Simulation summary

crystal	space group	case	theory	remark	overall reaction energy per atom removed [eV]
HfF4(-111)	-	reaction Hf* + 4 F* + CH4(g) → Hf vacancy + HfF3(CH3)(g) + HF(g) at a top Hf atom (originally bonded to 6 F), cell area 1.78 nm²	RPBE//r²SCAN+rVV10	r2SCAN+rVV10 missed its lab check on which materials etch	3.36
m-HfO2(-111) fluorinated to 18.3 F per nm²	-	reaction Hf* + 4 F* + N2H4(g) → Hf vacancy + HfF4(N2H4)(g) at a top Hf atom (originally bonded to 6 F; already out on the surface, 6.3 Å from its lattice site), for a reconstructed variant of the surface, lateral cell area 1.31 nm²	r²SCAN+rVV10	not checked against measurements; the surface has many rebuilt forms, and lower ones may exist; the surface is metastable, as it has a lower form	1.43
bulk SrF2	Fm-3m	etch reaction SrF2(s) + 2 HCOOH(g) → Sr(HCOO)2(g) + 2 HF(g)	r²SCAN+rVV10	-	3.83
anatase TiO2(101) after fluorination to 10.3 F nm⁻²	-	reaction Ti* + 4 F* + H(Me2amd)(g) → Ti vacancy + TiF3(Me2amd)(g) + HF(g) (Me2amd = N,N'-dimethylacetamidinate) at a top Ti atom (originally bonded to 4 O and 2 F), cell area 1.16 nm²	HSE06-D3(BJ)//r²SCAN+rVV10	r2SCAN+rVV10 missed its lab check on which materials etch	3.97
SnF4 in its bulk form	I4/mmm	etch reaction SnF4(s) + 3 HCOOH(g) → SnF(HCOO)3(g) + 3 HF(g)	r²SCAN+rVV10	-	1.51
AgCl(100)	-	reaction Ag* + Cl* + TMEDA(g) → Ag vacancy + AgCl(TMEDA)(g) (TMEDA = tetramethylethylenediamine) at a top Ag atom (originally bonded to 4 Cl), cell area 1.81 nm²	RPBE//r²SCAN+rVV10	not checked against measurements; the whole slab distorted, so it may not be the real surface	-0.07
ZrF4 in its bulk form	C2/c	etch reaction ZrF4(s) + 4 Htfac(g) → Zr(tfac)4(g) + 4 HF(g) (tfac = trifluoroacetylacetonate)	HSE06-D3(BJ)//r²SCAN+rVV10	only r2SCAN+rVV10 has a lab check's verdict	2.16
amorphous-phase HfOF2	-	reaction Hf* + 4 F* + 4 C2H6(g) → Hf vacancy + Hf(C2H5)4(g) + 4 HF(g) at a top Hf atom (originally bonded to 6 F), cell area 1.39 nm²	HSE06-D3(BJ)//r²SCAN+rVV10	r2SCAN+rVV10 missed its lab check on which materials etch; one site of one small amorphous model	12.23
CdF2(111)	-	reaction Cd* + 2 F* + H(Me2amd)(g) → Cd vacancy + CdF(Me2amd)(g) + HF(g) (Me2amd = N,N'-dimethylacetamidinate) at a top Cd atom (originally bonded to 7 F), cell area 1.50 nm²	RPBE//r²SCAN+rVV10	r2SCAN+rVV10 missed its lab check on which materials etch	2.46
α-AlF3(01-12) with one extra AlF3 formula unit	-	reaction Al* + 3 F* + en(g) → AlF3(en)(g) (en = ethylenediamine) at the added Al atom (originally bonded to 5 F), cell area 1.92 nm²	HSE06-D3(BJ)//r²SCAN+rVV10	not checked against measurements	1.10
CaF2(111)	-	reaction Ca* + 2 F* + 2 HNMe2(g) → Ca vacancy + Ca(NMe2)2(g) + 2 HF(g) at a top Ca atom (originally bonded to 7 F), 1.52 nm² cell	rev-vdW-DF2//r²SCAN+rVV10	r2SCAN+rVV10 missed its lab check on which materials etch	9.19
MnCl2 in its bulk form	R-3m	etch reaction MnCl2(s) + HCOOH(g) → MnCl(HCOO)(g) + HCl(g)	RPBE//r²SCAN+rVV10	only r2SCAN+rVV10 has a lab check's verdict	1.20
CuBr(110)	-	reaction Cu* + Br* + Hacac(g) → Cu vacancy + Cu(acac)(g) + HBr(g) at a top Cu atom (originally bonded to 3 Br), 1.78 nm² cell	RPBE//r²SCAN+rVV10	r2SCAN+rVV10 missed its lab check on which materials etch; the whole slab distorted, so it may not be the real surface	2.10
LaCl3 in its bulk form	P63/m	etch reaction LaCl3(s) + 3 CH3OH(g) → La(OCH3)3(g) + 3 HCl(g)	HSE06-D3(BJ)//r²SCAN+rVV10	only r2SCAN+rVV10 has a lab check's verdict	5.56
bulk GaF3	R-3c	etch reaction GaF3(s) + 3 H2(g) → GaH3(g) + 3 HF(g)	ωB97M-V//r²SCAN+rVV10	only r2SCAN+rVV10 has a lab check's verdict	4.40
ScF3 in its bulk form	Pm-3m	etch reaction ScF3(s) + 2 CF3COOH(g) → ScF(CF3COO)2(g) + 2 HF(g)	ωB97M-V//r²SCAN+rVV10	only r2SCAN+rVV10 has a lab check's verdict	3.33
(-111) surface of β-ZrF4	-	reaction Zr* + 4 F* + 4 Si(CH3)3(OCH3)(g) → Zr vacancy + Zr(OCH3)4(g) + 4 SiF(CH3)3(g) at a top Zr atom (originally bonded to 6 F), cell area 1.80 nm²	r²SCAN+rVV10	this method missed its lab check on which materials etch	2.50
MgO in its bulk form	Fm-3m	etch reaction MgO(s) + 2 HCl(g) + N2H4(g) → MgCl2(N2H4)(g) + H2O(g)	ωB97M-V//r²SCAN+rVV10	only r2SCAN+rVV10 has a lab check's verdict	0.13
YF3(010)	-	reaction Y* + 3 F* + 3 HCOOH(g) → Y vacancy + Y(HCOO)3(g) + 3 HF(g) at a top Y atom (originally bonded to 8 F), cell area 1.66 nm²	ωB97M-V//r²SCAN+rVV10	r2SCAN+rVV10 missed its lab check on which materials etch	5.98
CuCl(110)	-	reaction Cu* + Cl* + 2 CO(g) → Cu vacancy + CuCl(CO)2(g) at a top Cu atom (originally bonded to 3 Cl), cell area 1.60 nm²	r²SCAN+rVV10	not checked against measurements; the whole slab distorted, so it may not be the real surface	0.15
CoF2(110)	-	reaction Co* + 2 F* + 2 SiCl4(g) → Co vacancy + CoCl2(g) + 2 SiFCl3(g) at a top Co atom (originally bonded to 5 F), cell area 1.25 nm²	r²SCAN+rVV10	this method missed its lab check on which materials etch	2.35
CoCl2(10-14) with an extra CoCl2 formula unit	-	reaction Co* + 2 Cl* + HNMe2(g) → CoCl(NMe2)(g) + HCl(g) at the added Co atom (originally bonded to 4 Cl), cell area 1.49 nm²	rev-vdW-DF2//r²SCAN+rVV10	r2SCAN+rVV10 missed its lab check on which materials etch; its electronic state is in doubt	1.98
clean (010)-oriented β-Ga2O3 slab	-	reaction Ga* + 3 HCl(g) + THF(g) → Ga vacancy holding 3 H + GaCl3(THF)(g) at a top Ga atom (originally bonded to 3 O), cell area 1.37 nm²	rev-vdW-DF2//r²SCAN+rVV10	not checked against measurements; the surface is metastable, as it has a lower form	-4.81
NiCl2(10-14) with an extra NiCl2 formula unit	-	reaction Ni* + 2 Cl* + HBr(g) → NiClBr(g) + HCl(g) at the added Ni atom (originally bonded to 4 Cl), cell area 1.44 nm²	RPBE//r²SCAN+rVV10	r2SCAN+rVV10 missed its lab check on which materials etch; its electronic state is in doubt	0.05